{"formula": "hydroxyl-terminated monoclinic HfO2(-111) with 2.3 terminal and 2.3 bridged OH per nm²", "case": "band of the W-O stretch of O bonded to three Hf and W (mixed with the symmetric Hf-O stretch of O bonded to three Hf and W; one mode per cell) at the reacting site after the step O-H* + WF6 → O-WF5* + HF, lateral cell size 1.3 nm²", "xc": "r²SCAN+rVV10", "remark": "other bonds also changed, which the equation doesn't show; the product may have lower forms", "bond length averaged over the stretching bonds [angstrom]": 1.986, "longitudinal Cartesian force constant between the bonded atoms [eV/Å²]": 11.3, "assigned motion's contribution to the vibrational band [%]": 61}
{"formula": "MeOH adsorbed on β-Si3N4(10-10) with 4.5 NH2 and 4.5 NH per nm²", "case": "associative (non-dissociative) adsorption at 0.76 nm⁻²", "xc": "r²SCAN+rVV10", "E_def,surf [eV]": 0.12, "distortion energy of the adsorbate, E_dist,ads [eV]": 0.02, "interaction energy between the distorted adsorbate and distorted surface [eV]": -0.82, "non-local van der Waals contribution to the adsorption energy [eV]": -0.19, "ΔZPE_ads [eV]": 0.05, "highest harmonic wavenumber of the adsorbate [cm⁻¹]": 3257}
{"formula": "amorphous In2O3", "case": "defect-free, quenched sample 6", "xc": "r²SCAN ΔSCF", "remark": "such values missed their lab check; a learned potential made the glass", "change in the average core-level separation Eb(O 1s) − Eb(In 3d) compared with the In2O3 crystal [eV]": -0.10}
{"formula": "H-elimination step Mo((CH3)3CN)2(N(CH3)2)2* → Mo((CH3)3CN)2(CH3NCH2)(N(CH3)2)* + H* on an Mo(321) surface carrying 16.2 B atoms nm⁻²", "case": "simulation cell of 1.67 nm² in the surface plane", "xc": "r²SCAN+rVV10//rev-vdW-DF2", "remark": "the same calculation in rev-vdW-DF2 missed its lab check on clean surfaces' barriers; the barrier may be far too high, as the path may not begin at the reactant's lowest pose; only an estimate, as no saddle converged", "apparent activation energy relative to the gas-phase reactant [eV]": -2.73}
{"formula": "pseudomorphic Al0.25Ga0.75N/GaN(0001)", "case": "N atom (bonded to 4 Ga at 1.88 to 1.99 Å; 2.7 Å from the defect's centre; 4.3 Å into the GaN from the interface at the Ga face (0001) of GaN) at interstitial H (charge +1; 2.4 Å into the GaN from the interface at the Ga face (0001) of GaN) in a stack", "xc": "r²SCAN ΔSCF on HSE06 geometries", "remark": "atoms' shifts narrowly missed their lab check; one small model of the interface; the alloy is an ordered stand-in", "ΔEB(N 1s) with respect to the mean EB inside the GaN without the defect [eV]": 0.58}
{"formula": "am-Ga2O3", "case": "O atom (bonded to 3 Ga at 1.78 to 2.00 Å), pristine structure from quench run 8", "xc": "r²SCAN", "remark": "such values missed their lab check; a learned potential made the glass; the sign means little, as η is near 1", "nuclear quadrupole coupling constant C_Q of ¹⁷O [MHz]": 4.93, "asymmetry parameter of the nuclear quadrupole interaction": 0.93}
{"formula": "one Cu adatom on pseudomorphic 2 ML Cu/Pt(111)", "xc": "transition-state theory on PBEsol", "remark": "not checked against measurements; it's partly embedded in the top layer; the added element's arrangement is assumed; the prefactor is assumed, and may be tenfold off; only a scale, as the barrier is under 3 kT", "rate constant kex(250 °C) per path for exchange with a surface atom [s⁻¹]": 3.9e+11, "rate constant kex(400 °C) per path for exchange with a surface atom [s⁻¹]": 6.8e+11}
{"formula": "Al7BN8", "sg": "Cm", "case": "gadolinium substitutional on boron, chemically ordered alloy", "xc": "r²SCAN", "remark": "may be far off, from a poor partition", "net atomic charge of Gd from Bader analysis, defect charge state 0 [e]": 1.90}
{"formula": "S-substituted AlSb (F-43m, 1.56% S occupancy on the Sb site, 2.7×10²⁰ cm⁻³)", "case": "periodic impurity array (q = 0), undoped r2SCAN+rVV10 latt. params., w/o SOC", "xc": "TASK on r²SCAN geometries", "remark": "not checked against measurements; its carriers are neither clearly free nor bound", "L-valley energy relative to the conduction band minimum in the undoped host [eV]": 0.373, "Ec(Γ) − E_CBM in the undoped host [eV]": 0.956}
{"formula": "amorphous In-Ga-Zn oxide (In:Ga:Zn = 1:2:1)", "case": "O atom (neighbours Ga at 1.82 Å (which has 4 O), Zn at 1.95 Å (3 O), Ga at 2.07 Å (6 O); 2.59 Å from the defect) at interstitial H (charge -1; as H on metal; nearest metals Ga at 1.6 Å, Zn at 2.2 Å, Zn at 2.6 Å, Ga at 3.1 Å and Ga at 3.2 Å)", "xc": "r²SCAN", "remark": "not checked against measurements; a learned potential made the glass; usually not the lowest form at this charge; includes a lasting rearrangement of the glass; without the cell's charged background, about 0.2 eV higher per unit of positive charge; with the core hole its sign may differ", "initial-state oxygen 1s core-electron binding energy minus its mean value in the film without defects [eV]": -0.42, "initial-state O 1s core-level binding energy shift relative to the same atom in the defect-free structure [eV]": -1.23}
{"formula": "single Co adatom on Ru(0001) with 0.25 ML Ag substituted into the top layer", "xc": "GGA-PBEsol", "remark": "the added element's arrangement is assumed", "d_min(adatom–Ru) at the lowest-energy adsorption site [angstrom]": 2.31, "height above the topmost atom of the clean surface at the most stable adsorption site [angstrom]": 1.21, "q_Bader at the most stable adsorption site [e]": 0.09, "adatom local spin magnetic moment, magnitude, by Hirshfeld analysis at the energetically most favorable site [μB]": 1.47}
{"formula": "TaN", "sg": "P-62m", "case": "cleavage fracture on (11-20) planes, ε-phase, cleavage through a 1.58 Å interlayer gap giving N and Ta terminations on the two halves", "xc": "r²SCAN+rVV10 on r²SCAN geometries", "remark": "not checked against measurements; may depend on the slab's thickness; r2SCAN probably overstates the clean faces' magnetism; the clean faces are a reconstruction, which may need heat to form", "ideal work of separation to form two surfaces relaxed with (1×1) periodicity [J/m²]": 5.67}